{"compound": "NiPtRu2Ge4", "space_group": "#6", "system": "+1% axial strain in the [100] direction", "method": "GGA-PBEsol", "DOS within ~0.4 eV of EF [states/eV per atom]": 0.429, "strain-induced change in total energy [meV/atom]": 0.746, "longitudinal stress in uniaxial tension (+) or compression (−) [GPa]": 1.557}
{"compound": "Nb5VN6", "space_group": "#187", "system": "-1% isotropic strain within the (11-20) plane", "method": "GGA-PBE", "DOS within ~0.4 eV of EF [states/eV per atom]": 0.279, "strain-induced change in total energy [meV/atom]": 4.433, "average in-plane stress (tensile positive) [GPa]": -6.666}
{"compound": "Zr4Hf3N7", "space_group": "#12", "system": "+2% isotropic strain within the (100) plane", "method": "DFT-LDA", "DOS within ~0.4 eV of EF [states/eV per atom]": 0.309, "strain-induced change in total energy [meV/atom]": 14.10, "average in-plane stress (tensile positive) [GPa]": 9.752}
{"compound": "LaSb2", "space_group": "#64", "system": "+2.4% (001) biaxial strain, out-of-plane dimension fixed", "method": "GGA-PBE", "remark": "doubtful", "DOS within ~0.4 eV of EF [states/eV per atom]": 0.417}
{"compound": "Ti3NbO8", "space_group": "#10", "method": "GFN1-xTB (tight binding)", "remark": "doubtful: the cells may differ in a second way, such as a distortion that only some of them made, so their differences needn't come from the stated change", "DOS within ~0.4 eV of EF [states/eV per atom]": 0.336}
{"compound": "Ni3Zr2Ca2O8", "space_group": "#139", "system": "using the Sr2Zr2Ni3O8 cell parameters", "method": "GGA-PBE", "DOS within ~0.4 eV of EF [states/eV per atom]": 0.463}
{"compound": "WTiN2", "space_group": "#187", "method": "r²SCAN", "DOS within ~0.4 eV of EF [states/eV per atom]": 0.526}
{"compound": "Ti2NbVS8", "space_group": "Pmmm", "system": "+3% shear strain between [010] and [100]", "method": "GGA-PBE", "DOS within ~0.4 eV of EF [states/eV per atom]": 0.474, "spin polarization near EF [%]": 31.14, "maximum local spin moment [μ_B]": 0.849, "strain-induced change in total energy [meV/atom]": 2.747, "shear component of the stress tensor [GPa]": 1.502}
{"compound": "gray antimony (Sb)", "method": "WC", "remark": "doubtful", "DOS within ~0.4 eV of EF [states/eV per atom]": 0.183}
{"compound": "WMo5N6", "space_group": "C2/m", "system": "+1.12% shear strain between [100] and [001]", "method": "WC", "DOS within ~0.4 eV of EF [states/eV per atom]": 0.484}
{"compound": "NbW3S5Se3", "space_group": "#156", "method": "optB88-vdW", "DOS within ~0.4 eV of EF [states/eV per atom]": 0.249}
{"compound": "Te2SeO9", "space_group": "P-3m1", "system": "on the lattice of Te2MoO9", "method": "GGA-PBE", "remark": "doubtful", "DOS within ~0.4 eV of EF [states/eV per atom]": 0.397}